Computed values

crystal & space group & case & method & remark & result \\
\hline
HfSiO₄ & I4₁/amd & gallium-for-silicon substitution & HSE06 & this charge state isn't settled & distance from the Ga atom to its nearest neighbour, O (charge 0) 1.75 Å; displacement of the Ga atom from the lattice site (charge 0) 0.20 Å; distance from the Ga atom to its nearest neighbour, O (charge -1) 1.79 Å; displacement of the Ga atom from the lattice site (charge -1) 0.00 Å; distance from the Ga atom to its nearest neighbour, O (charge -3) 1.80 Å; displacement of the Ga atom from the lattice site (charge -3) 0.94 Å \\
cubic Y₂O₃ & - & gallium-for-yttrium substitution, on the 8a site with 6 O neighbours at a mean 2.28 Å & HSE06 & this charge state isn't settled & distance from the Ga atom to its nearest neighbour, O (charge 0) 2.10 Å; displacement of the Ga atom from the lattice site (charge 0) 0.01 Å; distance from the Ga atom to its nearest neighbour, O (charge -2) 2.54 Å; displacement of the Ga atom from the lattice site (charge -2) 0.01 Å \\
alpha-Al₂O₃ & R3̄c & gallium-for-aluminum substitution & r2SCAN & this charge state isn't settled & distance from the Ga atom to its nearest neighbour, O (charge +1) 1.83 Å; displacement of the Ga atom from the lattice site (charge +1) 0.18 Å \\
lead zirconium titanium oxide (Pb₂ZrTiO₆) & R3m & gallium-for-lead substitution, on the 3a site with 9 O neighbours at a mean 2.77 Å & DD-RSH-CAM & - & distance from the Ga atom to its nearest neighbour, O (charge +1) 1.87 Å; displacement of the Ga atom from the lattice site (charge +1) 1.42 Å; distance from the Ga atom to its nearest neighbour, O (charge -1) 2.12 Å; displacement of the Ga atom from the lattice site (charge -1) 0.27 Å \\
ferroelectric LiTaO₃ & - & gallium-for-lithium substitution & HSE06 & - & distance from the Ga atom to its nearest neighbour, O (charge +2) 1.94 Å; displacement of the Ga atom from the lattice site (charge +2) 0.14 Å; distance from the Ga atom to its nearest neighbour, O (charge 0) 2.24 Å; displacement of the Ga atom from the lattice site (charge 0) 0.42 Å \\
romarchite (SnO) & - & gallium-for-tin substitution & HSE06 & - & distance from the Ga atom to its nearest neighbour, O (charge -1) 2.21 Å; displacement of the Ga atom from the lattice site (charge -1) 0.02 Å \\
wurtzite BeO & - & gallium-for-beryllium substitution & r2SCAN & - & distance from the Ga atom to its nearest neighbour, O (charge +1) 1.81 Å; displacement of the Ga atom from the lattice site (charge +1) 0.03 Å; distance from the Ga atom to its nearest neighbour, O (charge -1) 2.02 Å; displacement of the Ga atom from the lattice site (charge -1) 0.13 Å; distance from the Ga atom to its nearest neighbour, O (charge -3) 2.05 Å; displacement of the Ga atom from the lattice site (charge -3) 0.32 Å \\
zircon (ZrSiO₄) & - & gallium-for-zirconium substitution & DD-RSH-CAM & - & distance from the Ga atom to its nearest neighbour, O (charge +1) 1.93 Å; displacement of the Ga atom from the lattice site (charge +1) 0.44 Å; distance from the Ga atom to its nearest neighbour, O (charge -1) 2.06 Å; displacement of the Ga atom from the lattice site (charge -1) 0.05 Å; distance from the Ga atom to its nearest neighbour, O (charge -3) 2.33 Å; displacement of the Ga atom from the lattice site (charge -3) 0.00 Å \\